Computed values

Formula, Symmetry, System, Functional, Result
Nb2Fe, P4/mmm, -, r²SCAN, volume 15.9 Å³ per atom
AlBO3 (aluminium orthoborate), No. 15, -, r²SCAN, calculated gap's slope with the logarithm of the volume -13.17 eV; gap's slope with pressure 50.1 meV per GPa; calculated least direct gap's slope with the logarithm of the volume -13.31 eV
K9ZrTi8Te18, No. 5, -, r²SCAN, net moment 0.25 μB per atom
HfWO4, No. 26, -, r²SCAN+U, volume 13.6 Å³ per atom
LiTaNb2N4, Pmma, (201) surface, r²SCAN, surface energy 2.11 J/m²
Zr3Nb2Sn2Ge, No. 46, -, r²SCAN, net moment 0.00 μB per atom
double perovskite Nd2CoMnO6, -, -, r²SCAN+U, shear modulus 78 GPa; Young's modulus 204 GPa
Nd(CO3)2, No. 15, -, r²SCAN, density 4.09 g/cm³; energy above competing phases 112 meV/atom; states at Fermi level 0.28 per eV per atom